Simulation summary

We ran DFT-r2SCAN on CaLa4Au5 [P4/mmm] and found that its product of resistivity and electron mean free path along the least favourable axis is 21.4 ×10⁻¹⁶ Ω m². We ran r²SCAN+rVV10 on Rb2PoSe4 [C2/m] and found that its ΔE_hull is 0.0 meV/atom, its E_coh per atom is 2.90 eV/atom, its mass per unit volume is 5.08 g/cm^3 and its SOC-corrected formation energy is -0.764 eV/atom.